[DFT-r2SCAN] Sc6N5 (131) (C2/m, No. 12): surface formation energy = 1.37 J/m2